First-principles data

Mg3Cd3S2Se4 (space group P3m1, No. 156), chlorine-for-sulfur substitution (next to 4 Mg), 1/8 substitution | PBEsol+D3(BJ) (remark: doubtful) | total spin magnetic moment of the cell 0.446 μB | highest spin moment of any atom 0.012 μB
(100) BaAl2Te4 surface (space group P4/nbm, No. 125), 12.7 Å thick film | r2SCAN+D3(BJ) | calculated energy band gap 2.25 eV
Ti5Pt3 (space group Cmmm, No. 65), palladium-for-platinum substitution (next to 4 Pt and 8 Ti), 1/12 substitution | WC (remark: doubtful: it includes the strain energy of another functional's geometry) | substitutional energy 0.72 eV
Ni3P (space group Cmcm), (001) surface, 13.1 Å film | PBEsol | surface energy γ 2.27 J m-2
(100) MgPtIn surface (space group I4mm, No. 107), 8.7 Å thick film | rev-vdW-DF2 | density of states N(E) averaged over approximately EF ± 0.2 eV 0.362 states/eV per atom
Pb3SSe2 (space group P-3m1, No. 164) | PBEsol | cell volume per atom 27.4 Å³/atom
Ir2Cu3Al5 (space group C2/m, No. 12), silver-for-copper substitution (10-fold site), 1/12 substitution | PBEsol | substitutional energy 0.53 eV
CaLa2Ni4Ga2 (space group C2/m, No. 12) | r2SCAN+rVV10 | density of states N(E) averaged over approximately EF ± 0.4 eV 0.625 states/eV per atom
Cu2ZrSSeTe (space group P-1), Po substituting for Te, 1 in 4 | M11 | calculated widest gap in the density of states around EF 5.369 eV | calculated energy gap between occupied and unoccupied states 5.369 eV
Y3NiAl3 (space group P-1, No. 2) | PBEsol | density of states N(E) averaged over approximately EF ± 0.4 eV 0.854 states/eV per atom
Cr2Ir9Ni (space group P4/mmm, No. 123) | r2SCAN (remark: doubtful) | density of states N(E) averaged over approximately EF ± 0.4 eV 0.818 states/eV per atom | spin polarization around the Fermi energy 19.00 % | highest spin moment of any atom 2.348 μB
RbBrF2 (space group R-3m), (11-20) surface, 9.1 Å film | N12 | conduction band minimum below the vacuum level 2.81 eV
Ru2Rh (space group P-3m1), (10-11) surface, 9.2 Å film | LDA | calculated energy band gap 0.00 eV
Y5SbBi4 (space group Immm, No. 71) | r2SCAN | cell parameter a 4.455 Å | lattice parameter b 6.300 Å | cell parameter along the c axis 22.27 Å | volumetric mass density 7.451 g/cm^3 | avg. NN distance rNN 3.139 Å | minimum interatomic distance 3.115 Å
Cs2TlAs (space group P21/m), (010) surface, 9.9 Å film | PBEsol | ionisation energy 2.45 eV
Zr3TiNi4In2Sb2 (space group C2) | PET-OMat-S (machine-learned potential) | Hill shear modulus 67.02 GPa | Hill-averaged Young's modulus 168.8 GPa | highest phonon frequency at q = 0 for the cell used in the calculation 234.5 cm-1 | excess enthalpy over a mechanical mixture of I-42d Ti2Ni2InSb and I-42d Zr2Ni2InSb 11.17 meV/atom | Poisson's ratio (Hill) 0.260 | speed of sound (longitudinal, polycrystalline) 5.227 km/s
VMo4 (space group C2/m), (100) surface, 6.3 Å film | r2SCAN+SOC | surface energy γ 3.16 J m-2
(110) AuCu surface (space group Pm-3m, No. 221), 8.6 Å thick film | rev-vdW-DF2 (remark: doubtful: it includes the strain energy of another functional's geometry) | surface energy γ 1.31 J m-2
Ti4Ta3MoC6 (space group P1, No. 1) | r2SCAN | volumetric mass density 8.992 g/cm^3 | avg. NN distance rNN 2.116 Å | cell parameter a 5.374 Å | lattice parameter b 6.162 Å | cell parameter along the c axis 6.162 Å | average bond length from Ta to its 5 closest atoms 2.191 Å
(110) FeZn2 surface (space group I4/mmm, No. 139), 7.3 Å thick film | LDA | work function 3.81 eV
(010) ordered CuTe0.5Se1.5 surface (space group Cc, No. 9), 11.4 Å thick film | WC (remark: doubtful: it includes the strain energy of another functional's geometry) | surface energy γ 0.31 J m-2
(10-10) C14 TiCr2 surface (space group P63/mmc, No. 194), 12.5 Å thick film | PBEsol | surface energy γ 3.11 J m-2
ZrPd4Al3 (space group R-3m, No. 166) | HISS (remark: doubtful: it relaxed to a cell whose proportions differ from the given one's by over 8%) | density of states N(E) averaged over approximately EF ± 0.4 eV 0.355 states/eV per atom
(101) Ca5PdAg4 surface (space group P4/mmm, No. 123), 7.1 Å thick film | PET-OMat-S (machine-learned potential) | surface energy γ 0.61 J m-2